DFT results

1. Ba2VO4 (I4/mmm): r2SCAN ρ 6.11 g/cm3, energy above the lowest-energy combination of other phases 29 meV atom⁻¹, E<sub>coh</sub> 5.83 eV/atom
2. SbSiTe4 (P-3): r²SCAN+rVV10 ρ 5.40 g/cm3, energy above the lowest-energy combination of other phases 57 meV atom⁻¹, E<sub>coh</sub> 3.00 eV/atom
3. CuGaGeP3 (C2): r²SCAN+rVV10 ρ 4.42 g/cm3, energy above the lowest-energy combination of other phases 36 meV atom⁻¹, E<sub>coh</sub> 3.88 eV/atom, electronic density of states at the Fermi level N(E<sub>F</sub>) 0.14 per eV per atom
4. Be3Sc2Th3O12 (Ia-3d): r2SCAN ρ 7.14 g/cm3, E<sub>coh</sub> 7.15 eV/atom
5. chalcopyrite-type LiPN<sub>2</sub>: r²SCAN+rVV10 ρ 2.97 g/cm3, energy above the lowest-energy combination of other phases -216 meV atom⁻¹, E<sub>coh</sub> 4.70 eV/atom
6. SiAs<sub>2</sub>Se<sub>5</sub> (P-1): r²SCAN+rVV10 ρ 4.39 g/cm3, energy above the lowest-energy combination of other phases 12 meV atom⁻¹, E<sub>coh</sub> 3.32 eV/atom
7. LaTiAg<sub>6</sub> (Pm): r2SCAN ρ 8.72 g/cm3, energy above the lowest-energy combination of other phases 39 meV atom⁻¹, E<sub>coh</sub> 3.35 eV/atom, electronic density of states at the Fermi level N(E<sub>F</sub>) 0.50 per eV per atom
8. Nb<sub>3</sub>Ag<sub>5</sub> (P4/nmm): r2SCAN ρ 9.63 g/cm3, energy above the lowest-energy combination of other phases 29 meV atom⁻¹, E<sub>coh</sub> 4.18 eV/atom, electronic density of states at the Fermi level N(E<sub>F</sub>) 0.67 per eV per atom
9. Ba2Ge (P4/nmm): r2SCAN ρ 4.79 g/cm3, energy above the lowest-energy combination of other phases 68 meV atom⁻¹, E<sub>coh</sub> 3.22 eV/atom, electronic density of states at the Fermi level N(E<sub>F</sub>) 0.01 per eV per atom
10. SrMn2Co2Al2Ge2 (P4mm): revTPSS ρ 6.39 g/cm3, electronic density of states at the Fermi level N(E<sub>F</sub>) 0.40 per eV per atom
11. Cu<sub>3</sub>PdSbSe<sub>5</sub> (P-1): r²SCAN+rVV10 ρ 6.47 g/cm3, energy above the lowest-energy combination of other phases 41 meV atom⁻¹, E<sub>coh</sub> 3.54 eV/atom, electronic density of states at the Fermi level N(E<sub>F</sub>) 0.33 per eV per atom
12. calcium ferrite-type MgAl2O4 (Pnma): r2SCAN ρ 3.95 g/cm3, E<sub>coh</sub> 6.06 eV/atom; vs expt.: MgAl2O4 (Fd-3m): cohesive energy = 6.101 eV per atom; MgAl2O4 (spinel, Fd-3m): density = 3.58 g/cm³
13. NiVF4 (P21212): r²SCAN+U ρ 4.43 g/cm3, energy above the lowest-energy combination of other phases 64 meV atom⁻¹
14. CoSn<sub>2</sub>O<sub>2</sub>F<sub>3</sub> (Pc): r²SCAN+U+rVV10 ρ 5.60 g/cm3, energy above the lowest-energy combination of other phases 98 meV atom⁻¹
15. ZnCO<sub>3</sub>·5H<sub>2</sub>O (P-1): r²SCAN+rVV10 ρ 2.39 g/cm3, energy above the lowest-energy combination of other phases 22 meV atom⁻¹, E<sub>coh</sub> 3.96 eV/atom
16. V<sub>2</sub>GaSn (F-43m): r2SCAN ρ 7.29 g/cm3, energy above the lowest-energy combination of other phases 484 meV atom⁻¹, E<sub>coh</sub> 3.59 eV/atom, electronic density of states at the Fermi level N(E<sub>F</sub>) 0.76 per eV per atom
17. CoVWN<sub>4</sub> (Pmma): r2SCAN ρ 8.53 g/cm3, energy above the lowest-energy combination of other phases 399 meV atom⁻¹, E<sub>coh</sub> 5.41 eV/atom, electronic density of states at the Fermi level N(E<sub>F</sub>) 0.45 per eV per atom
18. GaMo<sub>3</sub>O<sub>6</sub> (R-3): r2SCAN ρ 6.11 g/cm3, energy above the lowest-energy combination of other phases 73 meV atom⁻¹, E<sub>coh</sub> 5.56 eV/atom
19. BiSb (R3m), no spin: r²SCAN+rVV10 ρ 8.28 g/cm3, E<sub>coh</sub> 2.69 eV/atom, electronic density of states at the Fermi level N(E<sub>F</sub>) 0.021 per eV per atom; vs expt.: BiSb (R-3m): density = 8.392 g/cm³ (284.15 K, specific gravity of Bi-Sb alloy)
20. La<sub>3</sub>Rh<sub>4</sub>Zn<sub>4</sub> (Immm): r2SCAN ρ 8.43 g/cm3, energy above the lowest-energy combination of other phases 61 meV atom⁻¹, E<sub>coh</sub> 4.22 eV/atom, electronic density of states at the Fermi level N(E<sub>F</sub>) 0.46 per eV per atom
21. Zr<sub>2</sub>Ga (I4/mcm): r2SCAN ρ 6.86 g/cm3, E<sub>coh</sub> 5.27 eV/atom, electronic density of states at the Fermi level N(E<sub>F</sub>) 0.85 per eV per atom
22. YCu<sub>3</sub>O<sub>6</sub> (C2/c): r2SCAN ρ 5.52 g/cm3, E<sub>coh</sub> 4.71 eV/atom
23. NdMn2Si2 (I4/mmm): r2SCAN ρ 5.80 g/cm3, energy above the lowest-energy combination of other phases -82 meV atom⁻¹, electronic density of states at the Fermi level N(E<sub>F</sub>) 0.63 per eV per atom
24. SiN<sub>2</sub>O<sub>7</sub> (Pc): r²SCAN+rVV10 ρ 2.15 g/cm3, energy above the lowest-energy combination of other phases 22 meV atom⁻¹, E<sub>coh</sub> 4.48 eV/atom